| Crystal | Symmetry | Case | Method | Result |
|---|---|---|---|---|
| Ta4Pb3O13 | No. 160 | - | DFT-r2SCAN | shear modulus 81 GPa; Young's modulus 200 GPa |
| Ni2B | Cmce | (101) surface, no spin | DFT-r2SCAN | work function 4.71 eV |
| Ni3CoGe4 | No. 31 | - | DFT-r2SCAN | shear modulus 72 GPa; Young's modulus 187 GPa |
| Cs2C14Te3 | No. 1 | - | r2SCAN+rVV10 | shear modulus 37 GPa; Young's modulus 91 GPa |